Crystal, Symmetry, System, Theory, Remark, Result, expt.
monoclinic HfO2, P21/c, "S–H complex (S_O–H_i), O site type: 3 × Hf at mean 2.08 Å, spin polarization 1 μB at q = +2 and 0 μB at q = +1", DFT-HSE06, it has rearranged away from the named sites; one charge is never the lowest (negative U); the host also self-traps holes; such energies were too low in their lab check, "photon energy of vertical emission on hole capture at charge +1, if radiative 0.27 eV; E_opt (vertical), hole photoionization to the valence band from charge +2 2.81 eV", -
amorphous Ga-Zn mixed oxide with a molar Ga-to-Zn ratio of 5:1, -, "O atom (bonded to 3 Ga; 3.14 Å from the defect) at interstitial H (charge +1; as a hydroxyl; nearest metals Ga at 2.3 Å, Ga at 2.8 Å, Ga at 2.9 Å, Zn at 2.9 Å and Ga at 3.1 Å)", HSE06 on r2SCAN geometries, such values missed their lab check; a learned potential made the glass, ¹⁷O quadrupole coupling C_Q (eQV_zz/h) 5.35 MHz, -
m-ZrO2, -, "Tc replacing Zr (Tc_Zr), μ_tot(q = -4) = 1 μB, μ_tot(q = -5) = 0 μB", DD-r2SCAN, "one charge is never the lowest (negative U); such barriers missed their lab check, and real ones can be far lower", "classical electron trapping barrier from configuration-coordinate potential energy curves, defect charge -4 before capture 0.00 eV; Marcus-theory energy barrier to electron capture, initial charge -4 0.00 eV", -
Pt, Fm-3m, "(112) surface, unreconstructed, vicinal to (111)", DFT-PBEsol, not checked against measurements, E_vac − EF 5.68 eV, Pt (Fm-3m): work function 5.36 eV (average value)
gold cluster (n = 2) on a bare RuAl(110) substrate, -, prior to any reaction with the substrate, DFT-PBEsol, the same calculation in r2SCAN+rVV10 missed its lab check, energy of the heaped or upright form relative to the flat-lying form 1.71 eV, -
SiH(CH3)3 on CH3/Mo(110) at a precoverage of 7.1 CH3/nm², -, slab area 1.12 × 10⁻¹⁴ cm² per cell, RPBE//rev-vdW-DF2, the same calculation in rev-vdW-DF2 missed its lab check on clean surfaces; an adsorbed state may be short-lived; it may split as it lands, ΔΔE_ads vs. clean surface (positive = weaker binding) -0.12 eV, -
"In-Ga-Zn oxide (amorphous, 3:1:1 metal atomic ratio)", -, "In atom (with a share of the trapped electrons; neighbours O at 2.08, 2.14 and 2.17 Å; nearest metal In at 2.93 Å; 5.39 Å from the defect) at interstitial H (charge -1; as a hydroxyl; nearest metals Ga at 2.5 Å, In at 2.6 Å, In at 2.6 Å, Ga at 2.6 Å and In at 3.1 Å)", r2SCAN ΔSCF, "not checked against measurements; a learned potential made the glass; metals trap two of the electrons, and in HSE06 such forms are almost never as stable as charge +1; without the cell's charged background, about 0.2 eV higher per unit of positive charge", In 3d core-level binding energy shift relative to the In average in the defect-free film -0.02 eV, -
α-Al2O3, -, "Na replacing Al (Na_Al), μ_tot(q = 0) = 2 μB, μ_tot(q = -1) = 1 μB", HISS, such values missed their lab check, "lattice relaxation energy in charge state 0, starting from the relaxed structure of charge state -1 1.47 eV; HR factor, q = 0, starting at the q = -1 geometry 20; effective phonon energy ħΩ in charge state 0, along the 0/-1 configuration coordinate 64 meV; lattice relaxation energy in charge state -1, starting from the relaxed structure of charge state 0 1.68 eV; HR factor, q = -1, starting at the q = 0 geometry 22; effective phonon energy ħΩ in charge state -1, along the 0/-1 configuration coordinate 69 meV", -